tetragonal Mg4La3 (I4/mmm, no. 139), (001) surface, t_film = 16.5 Å / GGA-PBEsol / density of states within about 0.2 eV of the Fermi level: 1.323 states/eV per atom
YbPtSb (F-43m), neutral Sb-on-Pt antisite, 24-atom cell, from the pure elements / HSE (remark: doubtful: it includes the strain energy of another functional's geometry) / formation energy: 1.4 eV
stannite Cu2ZnSnSe4, substitutional W on the Cu site (WCu), substitution level 1/8 / GGA-PBEsol / calculated gap between filled and empty levels: 0.000 eV
Y2Cu2O5 (C2/m), (010) surface, 7.8 Å film / HSE / ionization energy: 4.7 eV